Calculated properties

Task: estimate the r²SCAN+rVV10 result for cubic Au(110)/tetragonal Sm2O2Te(102), coincidence cell 3 (remark: this method failed a lab check: work of separation).
Answer: separation work 1.24 J m⁻²

Q: What does r²SCAN+rVV10 give for tetragonal AgAlS2(101)/hexagonal WSe2(0001)?
A: The separation work is 0.300 J m⁻², the shortest distance across the interface is 2.90 angstrom and the interface dipole potential step ΔV is 0.428 eV.

Task: estimate the r²SCAN+rVV10 result for cubic CuBr(110)/cubic Ge(110).
Answer: separation work 0.996 J m⁻², shortest distance across the interface 2.28 angstrom and interface dipole potential step ΔV 0.00575 eV

Task: estimate the r²SCAN+rVV10 result for Pm-3m LuPd(110) on Pm-3m ScPt(110).
Answer: separation work 2.97 J m⁻², shortest distance across the interface 2.88 angstrom and contact potential difference -0.0988 eV

Q: What does r²SCAN+rVV10 give for R-3m Ca2Pt3O8(0001) on R3m MoS2(0001)?
A: The separation work is 0.513 J m⁻², the shortest distance across the interface is 2.98 angstrom and the interface dipole potential step ΔV is -1.18 eV.

Task: estimate the r²SCAN+rVV10 result for cubic InP(110)/orthorhombic ScAlN2(110) [wurtzite (10-10)], coincidence cell 2.
Answer: separation work 1.21 J m⁻², shortest distance across the interface 1.76 angstrom and interface dipole potential step ΔV 1.68 eV

Q: What does r²SCAN+rVV10 give for cubic Pt(110)/cubic Na2S(110), coincidence cell 3 (remark: this method failed a lab check: work of separation)?
A: The separation work is 1.55 J m⁻².

Task: estimate the r²SCAN+rVV10 result for C2/c Y2SiO5(20-1) on Pnma Ca3SiO(100).
Answer: separation work 1.19 J m⁻², shortest distance across the interface 2.27 angstrom and interface dipole potential step ΔV -0.181 eV

Task: estimate the r²SCAN+rVV10 result for cubic Pt(110)/cubic GaAs(110) (remark: this method failed a lab check: work of separation).
Answer: separation work 2.86 J m⁻²

Q: What does r²SCAN+rVV10 give for rhombohedral HgIn(11-20)/cubic TaN(100)?
A: The separation work is 1.47 J m⁻², the shortest distance across the interface is 2.87 angstrom and the contact potential difference is 1.05 eV.

Task: estimate the r²SCAN+rVV10 result for tetragonal Ga2AsP(100) [zincblende (110)]/cubic Ge(100), coincidence cell 3.
Answer: separation work 1.43 J m⁻², shortest distance across the interface 2.40 angstrom and interface dipole potential step ΔV 0.0222 eV

Task: estimate the r²SCAN+rVV10 result for tetragonal Bi2OS2(001)/orthorhombic SiSe2(110).
Answer: separation work 0.199 J m⁻², shortest distance across the interface 3.60 angstrom and interface dipole potential step ΔV 0.0918 eV

Q: What does r²SCAN+rVV10 give for P4/mmm CoPt(001) on P4/nmm BaHfN2(001) (remark: this method failed a lab check: work of separation)?
A: The separation work is 1.11 J m⁻².

Task: estimate the r²SCAN+rVV10 result for rhombohedral KLaS2(10-14)/cubic InP(110).
Answer: separation work 0.602 J m⁻², shortest distance across the interface 2.63 angstrom and interface dipole potential step ΔV -1.49 eV

Q: What does r²SCAN+rVV10 give for Fm-3m ThP(100) on Immm Na2PtO2(010) (remark: this method failed a lab check: work of separation)?
A: The separation work is 1.02 J m⁻².

Q: What does r²SCAN+rVV10 give for P3m1 CuScS2(11-20) on P4/nmm SrTiN2(001)?
A: The separation work is 1.00 J m⁻², the shortest distance across the interface is 2.10 angstrom and the interface dipole potential step ΔV is 2.66 eV.